When LiGaPo$_{2}$ (space group I$\bar{4}$2d, tetragonal) is calculated with r²SCAN+rVV10, the net spin moment is 0.00 μ_B/atom.

When the (40$\bar{1}$) surface plane of Cu$_{3}$Ga$_{3}$Te$_{4}$Se$_{2}$ (space group C2, monoclinic) is calculated with r²SCAN+rVV10, the surface energy is 0.56 J/m2.

When K$_{2}$ZnGe$_{2}$O$_{6}$ (space group C222$_{1}$, orthorhombic) is calculated with derived from HSE06, and from the study of self-trapping (r²SCAN, with the carrier's self-interaction removed), the computed band gap E$_{g}$ less the depth of the STH state is 2.61 eV.

We ran r2SCAN on Zr$_{5}$Sn$_{3}$Si (space group P6$_{3}$/mcm, hexagonal) and found that its V/N is 21.3 Å³/atom.

When the (100) surface plane of iron orthosilicate olivine is calculated with HSE06, as a correction to r²SCAN+rVV10, the HSE06 depth of the valence band maximum below the vacuum level is 5.11 eV and the depth of the HSE06 conduction band edge below the vacuum level at the most stable surface is 2.10 eV.

When the (110) surface of Te3Se (space group C2/m) is calculated with r²SCAN+rVV10, the surface energy is 0.20 J/m2.

When the (107) surface plane of Ta$_{3}$Os$_{2}$ (space group I4/mmm, tetragonal) is calculated with r2SCAN, the surface energy is 2.63 J/m2.

We ran r²SCAN, against HSE06's band edges on the Ni interstitial in Mg$_{2}$Ti$_{3}$O$_{8}$ (space group P6$_{3}$mc, hexagonal) and found that its donor depth below E$_{c}$ is 0.76 eV and its depth of the deepest CTL from the closest band edge is 1.73 eV.

When the (20$\bar{2}$1) surface plane of D019 WCo$_{3}$ is calculated with r2SCAN, the work function is 4.91 eV.

We ran r²SCAN+rVV10 on SrCa$_{2}$Pt (space group Cmcm, orthorhombic) and found that its shear modulus μ is 15 GPa and its Young's modulus E is 38 GPa.

When MgAl$_{2}$As$_{2}$ (space group R$\bar{3}$m, rhombohedral) is calculated with r2SCAN, the density is 3.54 g/cm³, the decomposition energy (negative if stable) is 124 meV atom⁻¹ and the cohesive energy (E$_{coh}$) is 3.40 eV atom⁻¹.

When the (331) surface plane of cubic Laves phase NdIr$_{2}$ is calculated with PBEsol, the surface energy is 2.09 J/m2.